Computed values

According to rev-vdW-DF2, an ordered monolayer of the alkene C10H20 (C-H* + R-CH=CH2 → C-CH2CH2R*, R = octyl) on diamond(111), with one H on each top C atom (3.65 molecules per nm², 1 per cell) has a tail gauche bond count of 0 per cell, an average number of molecule–surface bonds of 1 per molecule and a bond length from the molecule's C to the surface's C of 1.58 Å.